Calculated properties

Ag3SnSb [P21/m] by PBEsol → cell length a 5.803 Å, b-axis lattice constant 4.307 Å, unit cell dimension c 8.465 Å, crystal density 9.022 g/cm³, average distance from each atom to its closest neighbor 2.846 Å, β (conventional cell) 101.1 degrees
Ti7VCN7 [R3m] by r2SCAN → cell length a 2.991 Å, unit cell dimension c 58.52 Å
CaCdI4 [C2/m], Te substituting for I (next to 1 Ca and 2 Cd), 1 in 24 by r2SCAN+D3(BJ) → cell length a 15.80 Å, b-axis lattice constant 4.364 Å, unit cell dimension c 7.623 Å, mean distance between the dopant and its 3 nearest neighbours 2.977 Å, relative variation of the volume per atom 0.114 %
monoclinic cesium tetraiodomercurate(II) (Cs₂HgI₄) [P2₁, monoclinic], I-site Br (site 3 of 4), 1 in 16 by r2SCAN → cell length a 7.998 Å, b-axis lattice constant 8.432 Å, unit cell dimension c 11.04 Å, mean separation between the doped site and its nearest neighbour (NN) 2.709 Å, relative variation of the volume per atom -1.235 %